Calculated properties

crystal & space group & theory & remark & net magnetic moment [μB/atom] \\
\hline
Sb2Te & C2/c & r²SCAN+D4 & - & 0.00 \\
1T-zirconium diselenide & P-3m1 & r²SCAN+rVV10 & - & 0.00 \\
B3Li & P42/mmc & r²SCAN & - & 0.00 \\
Ba2ClKS4Sn & I4/mcm & r²SCAN+rVV10 & - & 0.00 \\
Rb2ZrAs2 & Ibam & r²SCAN+rVV10 & - & 0.00 \\
Ba2Cd & I4/mmm & r²SCAN+rVV10 & - & 0.00 \\
Cd3Pd & I4/mmm & r²SCAN & - & 0.00 \\
FeLaO4 & I41/amd & r²SCAN+U & the magnetic order is undecided & 0.50 \\
Be4NaO7Ta & F-43m & r²SCAN & - & 0.00 \\
CF2Y2 & P-3m1 & r²SCAN+rVV10 & - & 0.00 \\
Sb4SnTe7 & P-3m1 & r²SCAN+rVV10 & - & 0.00 \\
KY(SeO3)2 & Pnma & r²SCAN & - & 0.00 \\